{"formula": "a-InGaZnO4 (cooling rate 270 K/ps)", "case": "Zn atom (bonded to 4 O; 3.58 Å from the defect) at interstitial H (charge -1; as H on metal; nearest metals Zn at 1.6 Å, In at 2.1 Å, Ga at 2.3 Å, Ga at 2.9 Å and Ga at 3.0 Å)", "xc": "HSE06 on r2SCAN geometries", "remark": "such values missed their lab check; a learned potential made the glass; usually not the lowest form at this charge", "zinc-67 quadrupolar coupling C_Q [MHz]": 19.4}